First-principles data

- a-SiO<sub>2</sub> with an OH site density of 4.1 sites/nm², reaction [CHO2]* + Ru(tmm)(CO)3 → [CHO2]Ru(tmm)(CO)2* + CO (Ru(tmm)(CO)3 = tricarbonyl(trimethylenemethane)ruthenium) at a full inhibitor layer of HCOOH (bound by HCOOH + OH* → CHO2* + H2O; 4.1 per nm²), 1.45 nm² surface unit cell: HSE06-D3(BJ)//r2SCAN+rVV10 (remark: not checked against measurements; one patch of a glass that a learned potential made; the slab has a lower form) reaction energy (from the separated reactants to the adsorbed products) 0.97 eV
- polar orthorhombic (Pca21) HfO2 with Zr on 50% of the cation sites, with the dopants filling adjacent cation planes in turn, normal to the polar phase's a axis, stress-free, Hf16Zr16O64 cell, uniform polarization reversal through the tetragonal structure: r2SCAN+rVV10 mean travel of the anions relative to the cations 0.575 Å, effective charge of an anion over its travel -1.96 e
- Al3Ti (I4/mmm), randomly placed Ti atoms on Al sites, D022 structure, 6.2 per 100 lattice sites, or 8% of the Al sites: LDA on PBEsol geometries density of states at the Fermi level 0.59 states/(eV atom)
- B2 MgTl, relaxed using the r2SCAN functional: DFT-PBEsol ballistic conductance per area (across the (001) plane) 0.787 ×10¹⁵ S/m², ballistic conductance per area (across the (110) plane) 0.867 ×10¹⁵ S/m², ballistic conductance per area (across the (111) plane) 0.909 ×10¹⁵ S/m²
- a free-standing (010) film of 6 cation layers cut from monoclinic (P21/c) HfO2, with 3 H2O taken up on each face per 26 Å² cell: PBEsol on r2SCAN+rVV10 geometries (remark: not checked against measurements; some molecules are loosely bound and turn easily; sensitive to the arrangement of H) magnitude of the difference between its faces' vacuum levels 0.02 eV
- uncovered (0001) face of ruthenium, surface Ru atom (bonded to 9 Ru, and to Al of the adsorbate; level with the adsorbate-free surface's top heavy atom; one of 3 alike) beside reacted AlMe3 (split into CH3Al (on Ru) and 2 × CH3 (on Ru)), θ = 0.99 nm⁻²: r2SCAN on r2SCAN+rVV10 geometries (remark: other products may be lower) Bader charge of Ru (ground state) -0.46 e, Bader charge of Ru (with the core hole, counting its charge) -0.67 e
- aqueous [WO(O2)(OH)2(H2O)2], pentagonal bipyramidal, singlet, ligand bound by 2 O; ligand, in any protonation state: peroxide: ωB97M-V/SMD//B3LYP-D4 with 12 explicit outer waters total intrinsic atomic orbital charge on the outer waters 0.19 e
- AlN(0001), with three F for every four top Al atoms, C atom (in C2H6Al; bonded to 3 H and Al) of reacted AlMe2Cl (split into C2H6Al (on Al and F) and Cl (on Al)), coverage 1.00 per nm²: r2SCAN on r2SCAN+rVV10 geometries (remark: the slab has an unscreened polarization field; other products may be lower) Bader charge of C (ground state) -0.82 e, Bader charge of C (with the core hole, counting its charge) -1.42 e, adsorbate's gain of Bader electrons with the core hole (which overstates the charge transfer) 0.11
- the reaction MoO2Br2(g) + 5 SiH3N(CH3)2(g) → MoSi2(s) + 5 CH3NCH2(g) + SiBr2(g) + 2 SiO(g) + 10 H2(g): RPBE//rev-vdW-DF2 (remark: this method missed its lab check, putting depositions too far uphill) electronic reaction energy 8.00 eV, reaction free energy with each gas at 1 bar (200 °C) -0.50 eV, reaction free energy with each gas at 1 bar (300 °C) -2.00 eV, reaction free energy with each gas at 1 bar (400 °C) -3.52 eV
- a-InGaZnO<sub>4</sub> (cooling rate 270 K/ps), O atom (bonded to 2 In, 1 Ga and 1 Zn; 3.48 Å from the defect) at interstitial H (charge +1; as a hydroxyl; nearest metals In at 2.7 Å, Zn at 2.8 Å, In at 2.8 Å, In at 3.1 Å and In at 3.1 Å): DFT-r2SCAN (remark: not checked against measurements; a learned potential made the glass; includes a lasting rearrangement of the glass; without the cell's charged background, about 0.2 eV higher per unit of positive charge; with the core hole its sign may differ) initial-state O 1s binding-energy shift (relative to its element's mean in the defect-free film) 0.24 eV, initial-state O 1s binding-energy shift (relative to the same atom without the defect) -0.12 eV
- wurtzite Al0.75Sc0.25N with Zr on 6.25% of the cation sites and compensating vacancies on 2.08% of the cation sites, (0001) film at +1% biaxial strain, one quasi-random Al32Sc12Zr3N48 cell: DFT-r2SCAN (remark: the same calculation in r2SCAN+rVV10 missed its lab check) electromechanical coupling kt² 22.3 %
- TiN(100) (clean surface), inhibitor layer of 1,3-dimethylimidazol-2-ylidene (bound by IMe → C5H7N2* + ½ H2), 1.78 nm² surface unit cell: RPBE//r2SCAN+rVV10 (remark: r2SCAN+rVV10 missed its lab check on layers' densities and losses) reaction energy per added molecule (from 0 to 0.6 per nm²) -0.13 eV, reaction energy per added molecule (from 0.6 to 1.1 per nm²) 0.15 eV, reaction energy per added molecule (from 1.1 to 1.7 per nm²) -0.12 eV, reaction energy per added molecule (from 1.7 to 2.2 per nm²) 0.30 eV, reaction energy per added molecule (from 2.2 to 2.8 per nm²) -0.01 eV, reaction energy per added molecule (from 2.8 to 3.4 per nm²) 1.61 eV
- sinoite (disilicon dinitride oxide), F substitutional on O neighboring a H interstitial defect, charge -1, spin 1/2, about Cs symmetry, nucleus: Si with 1 H at 1.76 Å, 3 N at 1.79 to 1.81 Å, 1 F at 1.90 Å and 1 Si at 2.47 Å, with the most spin, mean of 2 alike: r2SCAN on HSE06 geometries (remark: this charge is never the stable one) net spin on the atom (in its Voronoi cell) 0.243 electrons
- Si_db (back-bonded to two Si and one O) in the vicinity of the interface of HfO<sub>2</sub>/SiO<sub>2</sub> on a Si(001) substrate (model no. 2), 0.5 Å into the Si from interface 4, the lower (001) face of Si against SiO2, total charge 0, reaction: Si• + H2 → Si-H + H: DFT-r2SCAN (remark: one path at one site in one model; the released atom ends up bonded, not free; the same calculation in HSE06 missed its lab check) forward barrier 0.87 eV, reverse barrier 1.11 eV, reaction energy (final less initial state) -0.24 eV
- wurtzite GaN with Ca on 8.33% of the cation sites and Sn on 8.33% of the cation sites, stress-free, one quasi-random Ga40Ca4Sn4N48 cell: r2SCAN+rVV10 (remark: not checked against measurements) electromechanical coupling kt² 3.0 %
- YCu (Pm-3m), r2SCAN structure: DFT-PBEsol ballistic conductance per area (across the (001) plane) 0.597 ×10¹⁵ S/m², ballistic conductance per area (across the (110) plane) 0.656 ×10¹⁵ S/m², ballistic conductance per area (across the (111) plane) 0.687 ×10¹⁵ S/m²